Computed values

1. ordered GaI0.5Br0.5 (C2/m): HSE06+D3(BJ) computed E_g^dir 1.273 eV, directional harmonic mean hole mass ⟨1/m_h*⟩⁻¹ 0.242 mₑ
2. ZrIrRhIn (I-4m2): rSCAN ΔE_f -0.80 eV per atom
3. ordered Zr3In0.5Ga0.5 (Pm-3): rSCAN V/N 21.6 Å³/atom
4. TeSe2 (R-3m), uniaxial [1-100] strain of +1.5%, laterally clamped: r2SCAN+D3(BJ) strain energy per atom 1.470 meV atom⁻¹, uniaxial tensile stress (negative in compression) 1.186 GPa
5. HfTi2Zr6Ag3 (Cmmm): PET-MAD-S 1.6 (machine-learned potential) (remark: doubtful: it relaxed to a cell whose proportions differ from the given one's by over 8%) bulk modulus K 93 GPa
6. Re3Si (Pm-3n): DFT-HSE06 (remark: without LO-TO splitting) ω_max(Γ) 305 cm^-1
7. Ti3In (I4/mmm), +1% uniaxial strain along [001]: DFT-HSE06 density of states N(E) averaged over approximately E_F ± 0.2 eV 0.540 states/eV per atom, average v_F 3.995 10⁵ m/s, strain energy per atom 0.911 meV atom⁻¹, uniaxial tensile stress (negative in compression) 1.790 GPa
8. Hf2V3Pt (R-3m), +1.5% uniaxial strain along [0001], other dimensions held: HSEsol+SOC density of states N(E) averaged over approximately E_F ± 0.2 eV 0.575 states/eV per atom, strain energy per atom 3.801 meV atom⁻¹, uniaxial tensile stress (negative in compression) 5.187 GPa
9. Sr2Co3O5 (Immm): mBEEF net magnetic moment μ 0.75 μ_B/atom
10. LaNiGe2Si (I4mm): MACE-MPA-0 (machine-learned potential) (remark: without LO-TO splitting) ω_max(Γ) 296 cm^-1
11. MgZnSiS4 (Imma): BEEF-vdW ΔE_f -0.81 eV per atom
12. ordered Mg0.5Hg0.5Se (P-4m2): PET-OMAD-S (machine-learned potential) formation energy referenced to the F-43m phases of MgSe and HgSe 10.50 meV atom⁻¹
13. Nb2Ti2CN2 (Imm2): DFT-r2SCAN ρ 6.557 g/cm³, average nearest-neighbor distance 2.099 Å, a 4.300 Å, lattice parameter b 4.364 Å, lattice parameter c 8.681 Å, average distance from the Ti site to the atoms in its nearest-neighbour shell 2.140 Å
14. LiIrAs2O6 (R3): DFT-HSE06 (remark: doubtful: it relaxed to a cell whose proportions differ from the given one's by over 8%) directional harmonic mean hole mass ⟨1/m_h*⟩⁻¹ 3.515 mₑ, G_VRH 22.75 GPa, VRH-averaged elastic modulus E 56.20 GPa, C11 200.8 GPa, C12 80.79 GPa, C13 2.56 GPa
15. MgAuZn (Pm): DFT-r2SCAN ΔE_f -0.33 eV per atom
16. AlS (P6_3/mmc), pressure: 6 GPa: HSE06+D3 (remark: without LO-TO splitting) ω_max(Γ) 544 cm^-1
17. monoclinic BaPbO3 (C2/m), lattice parameters set to SrPbO3 values: DFT-r2SCAN computed electronic band gap 1.50 eV
18. LaMn2AlGaSi (P4mm): PBEsol+SOC density of states N(E) averaged over approximately E_F ± 0.2 eV 0.697 states/eV per atom, maximum site-projected spin moment 0.834 μ_B, magnitude of the largest atomic orbital magnetic moment 0.013 μ_B
19. HgTl2PbCl4 (C2/m), -1% (100) biaxial strain: DFT-r2SCAN computed E_g^dir 2.822 eV
20. LiYS2 (I4_1/amd), +1.6% (001) biaxial strain: DFT-r2SCAN computed E_g^dir 2.407 eV
21. RbSrBiBr6 (P312): optPBE-vdW CBM effective mass 0.97 mₑ
22. Cd2PAt (I-42d): DFT-PBEsol computed E_g^dir 0.619 eV
23. Cu3AsS4 (Pmn21), -0.5% biaxial strain in the (100) plane: DFT-r2SCAN (remark: without LO-TO splitting) ω_max(Γ) 352 cm^-1
24. TiPdS2 (R-3m): PET-OMat-S (machine-learned potential) (remark: without LO-TO splitting) ω_max(Γ) 429 cm^-1
25. Pb6Se3TeS2 (C2/m): DFT-HSE06 (remark: without LO-TO splitting) ω_max(Γ) 186 cm^-1
26. Mg3N2 (R-3c): DFT-PBEsol V/N 12.0 Å³/atom
27. ordered Ga0.25Al0.75P0.75Sb0.25 (Amm2): BEEF-vdW bulk modulus K 70 GPa
28. ordered In0.4Al0.6N (R3m): DFT-PBEsol (remark: without LO-TO splitting) ω_max(Γ) 820 cm^-1
29. ZnC4H4Se2S2 (C2): DFT-PBEsol average ε_∞ 4.186, direction-averaged n(0) 2.046
30. Pt2AgAu (P2/m), (001) in-plane biaxial strain of +2%, no out-of-plane cell relaxation: PET-MAD-S 1.6 (machine-learned potential) (remark: without LO-TO splitting) ω_max(Γ) 175 cm^-1
31. PtIr3 (Cmmm): HISS density of states N(E) averaged over approximately E_F ± 0.2 eV 0.765 states/eV per atom, average v_F 6.283 10⁵ m/s
32. Ta4Cr3 (P6/mmm), uniaxial [0001] strain of +3.6%, laterally clamped: HISS+SOC computed electronic band gap 0.00 eV